Calculated properties

Calculations on Sn5Se6 [R-3m, No. 166] with v2-sregTM yield a D(E) averaged from about 0.4 eV below to about 0.4 eV above EF of 0.433 states/eV per atom.